First-principles data

Crystal, Symmetry, Functional, Result
monoclinic KNa3WO5, C2/m, r2SCAN meta-GGA, average net Bader charge per K atom 0.85 e; average net Bader charge per Na atom 0.87 e; average net Bader charge per W atom 2.99 e; average net Bader charge per O atom -1.29 e
orthorhombic Bi2CuSbSe5, Cmc21, r2SCAN+rVV10, average net Bader charge per Bi atom 1.08 e; average net Bader charge per Cu atom 0.43 e; average net Bader charge per Sb atom 0.97 e; average net Bader charge per Se atom -0.71 e
monoclinic C16H14CuO6, P21/c, r2SCAN+rVV10, average net Bader charge per Cu atom 1.28 e; average net Bader charge per H atom 0.15 e; average net Bader charge per C atom 0.24 e; average net Bader charge per O atom -1.21 e
triclinic K2TlTiBr6, P-1, r2SCAN+U+rVV10, average net Bader charge per K atom 0.87 e; average net Bader charge per Tl atom 0.69 e; average net Bader charge per Ti atom 1.81 e; average net Bader charge per Br atom -0.71 e
cubic Ca2ZnAl, Fm-3m, r2SCAN meta-GGA, average net Bader charge per Ca atom 1.29 e; average net Bader charge per Zn atom -1.05 e; average net Bader charge per Al atom -1.52 e
rhombohedral Zr2V3Fe, R-3m, r2SCAN meta-GGA, average net Bader charge per Zr atom 1.08 e; average net Bader charge per V atom -0.18 e; average net Bader charge per Fe atom -1.63 e
Cs2RbHgH5, I4/mcm, r2SCAN meta-GGA, average net Bader charge per Cs atom 0.77 e; average net Bader charge per Rb atom 0.84 e; average net Bader charge per Hg atom 0.06 e; average net Bader charge per H atom -0.49 e
monoclinic Ca2TaNbN4, P2/m, r2SCAN meta-GGA, average net Bader charge per Ca atom 1.38 e; average net Bader charge per Ta atom 2.36 e; average net Bader charge per Nb atom 2.10 e; average net Bader charge per N atom -1.80 e
orthorhombic MgZn2Ga7, Cmmm, r2SCAN meta-GGA, average net Bader charge per Mg atom 1.55 e; average net Bader charge per Zn atom 0.09 e; average net Bader charge per Ga atom -0.25 e
hexagonal Ba5In5Sn, P-6m2, r2SCAN meta-GGA, average net Bader charge per Ba atom 1.12 e; average net Bader charge per In atom -0.70 e; average net Bader charge per Sn atom -2.13 e
monoclinic BaCu3Zn, P21/m, r2SCAN meta-GGA, average net Bader charge per Ba atom 1.26 e; average net Bader charge per Cu atom -0.35 e; average net Bader charge per Zn atom -0.22 e
Sr2Cu16Zn, R3m, r2SCAN meta-GGA, average net Bader charge per Sr atom 1.35 e; average net Bader charge per Cu atom -0.18 e; average net Bader charge per Zn atom 0.21 e
CuAsSe, Pbcn, r2SCAN meta-GGA, average net Bader charge per Cu atom 0.38 e; average net Bader charge per As atom 0.14 e; average net Bader charge per Se atom -0.52 e
Sc13Mg2, P-1, r2SCAN meta-GGA, average net Bader charge per Sc atom 0.20 e; average net Bader charge per Mg atom -1.23 e
trigonal NaMgPuCl6, P-31c, r2SCAN+U, average net Bader charge per Na atom 0.90 e; average net Bader charge per Mg atom 1.74 e; average net Bader charge per Pu atom 2.08 e; average net Bader charge per Cl atom -0.79 e
C14H9BrN2, P21, r2SCAN+rVV10, average net Bader charge per C atom 0.14 e; average net Bader charge per H atom 0.08 e; average net Bader charge per N atom -1.27 e; average net Bader charge per Br atom -0.08 e